First-principles data

[DD-PBE0 on HSE06 geometries] sapphire (aluminum oxide), Zn-Zn pair (ZnAl–ZnAl), charge -1, spin 1/2, about C1 symmetry, nucleus: Al with 6 O at 1.86 to 1.97 Å, 1.86 Å from the atom with the most spin (remark: HSE06, which gave the structure, may spread the hole too far; the isotropic part lacks core polarization): isotropic component of the aluminum-27 hyperfine interaction = -15.0 MHz, b(²⁷Al) = (A∥ − A_iso)/2 = 0.74 MHz
[r2SCAN] indium nitride (InN), Si-on-In substitution (SiIn), in the q = +1 charge state: distance of the silicon atom from its nominal lattice position = 0.02 Å
[r²SCAN+rVV10] one Re atom on a substrate-free 1T-SnS2 single layer with an isolated S vacancy in the upper atomic plane of S (remark: not checked against measurements; a trap on the path costs more to leave; from below, a trap on the path costs more to leave): crossing barrier from the upper face to the lower face, with the landed adatom as initial state = 0.94 eV, through-layer migration barrier for an atom landing on the lower face, relative to its landing site = 1.57 eV
[r²SCAN+rVV10 on rescaled rev-vdW-DF2 geometries] Ir_Ru defect 0.7 Å below the Ru(10-10) surface (remark: the same calculation in rev-vdW-DF2 missed its lab check on pure metals): energy to replace one ruthenium atom with iridium using the elemental solids as reservoirs = -0.32 eV, segregation energy ΔE_seg referenced to a like site 4.6 Å beneath the surface (negative values favour this site) = -0.07 eV
[r²SCAN+rVV10//rev-vdW-DF2] the reaction cyclo[CH2CH2CH2CH2CH2CH]* → cyclo[CH2CH2CH2CH2CHCH]* + H* on Ir(100) (remark: the same calculation in rev-vdW-DF2 missed its lab check): energy barrier for the surface reaction from the adsorbed initial state = 0.30 eV
[LC-ωPBE-D3(BJ)/SMD//B3LYP-D4] Si–Si bond rupture in aqueous medium with HF2⁻ as the etching species (silicon represented by the cluster SiH2(SiH3)–SiH3), microsolvated by 6 extra waters, 1 mol/L etchant, associative route (remark: this method missed its lab check; in ωB97M-V/SMD it lies below a neighboring minimum, so is no barrier from that side): ΔG_TS4 relative to the sum of the isolated reactants (transfer of 2 H, T = 25 °C) = 114.4 kJ/mol
[HSE06] gallium nitride (GaN), Cd-F pair (CdGa–FN), ground-state structure at each charge state q (remark: not checked against measurements): ΔV_rel (q = +1, EF = EV) = 12.4 Å3, V_rel (q = +1, EF = CBM) = 18.5 Å3, slope of defect formation energy vs. (001) biaxial tensile strain, charge state +1, Fermi level at VBM = -258 meV/%, minimum ∂E_form/∂ε over orientations, uniaxial tension along [100] with lateral relaxation, charge state +1, Fermi level at Ev = -99 meV/%, max. dE_f/dε over orientations (uniaxial stress ∥ [100], tensile ε > 0, q = +1, EF = E_VBM) = -82 meV/%
[r²SCAN+rVV10] alpha-cristobalite SiO2 (101) surface carrying 4.9 × 10¹⁴ single silanols/cm², loss peak (mostly the bend of OH bonded to Si) in the infrared difference spectrum (after less before, reacting groups only, field normal to the surface, 20 cm-1 line width) of the step Ta-O-H* + HfCl4 → Ta-O-HfCl3* + HCl (earlier: TaCl5 binds at O-H and loses Cl as HCl, then H2O replaces the grafted group's Cl with OH, releasing HCl (four times)), cell area 1.6 nm² (remark: such values missed their lab check in r2SCAN+rVV10; the product may have lower forms): wave number (harmonic) = 1123 1/cm
[B3LYP-D4/C-PCM] scission of the Si-N bond of Si(NHSiH3)(NH2)2-NHSiH3 (a Si3N4 model cluster) by H2F3⁻ in aqueous solution, microsolvated by 3 extra waters, 1 mol/L etchant, associative route (remark: this method missed its lab check; probably overstates the barrier, as another protonated group would leave first; ωB97M-V's Si-N barriers are far below those from measured etch rates): free-energy increase ΔG at 25 °C between the two states identified by ωB97M-V as setting the barrier = 49.6 kJ/mol
[RPBE on rescaled r²SCAN geometries] added helium atom in amorphous TaN, in one cell, at the most stable site, with nearby atoms N 2.16, N 2.30, N 2.33, N 2.41, Ta 2.49, Ta 2.65, Ta 2.97, Ta 3.01, Ta 3.06, Ta 3.09 Å away, without zero-point energy (remark: not checked against measurements; a learned potential made the glass): minimum solution energy per He atom, referenced to gaseous He = 1.10 eV
[HSE06 on r²SCAN geometries] extra cobalt atom in compacted amorphous SiO2, Fermi level in the centre of the gap (remark: not checked against measurements; the glass is a bond-switching model): energetically favored charge state = 1 e
[HSE06 + one-dimensional multiphonon theory] β-silicon nitride, Si-H pair (Si(N)–H(i)), 3-fold Si-coordinated N site, mean distance 1.73 Å, total magnetic moment 0 μB for q = +2 and 1 μB for q = +1, metastable configuration for q = +1 (remark: one charge is never the lowest (negative U); the pair isn't bound at some charges; other routes probably dominate; depends on where the coupling is taken; such values missed their lab check badly, and real capture can be far faster): σn(T = 300 K) for direct multiphonon capture of an electron at a defect of charge +2 = 2.2e-20 cm², σn(T = 150 K) for direct multiphonon capture of an electron at a defect of charge +2 = 3.2e-20 cm², σn(T = 450 K) for direct multiphonon capture of an electron at a defect of charge +2 = 2.7e-20 cm², direct multiphonon rate coefficient for electron capture at T = 300 K into the defect with initial charge q = +2 = 3e-13 cm³/s, Eσ for electron capture near 300 K, initial charge state q = +2 = 0.00 eV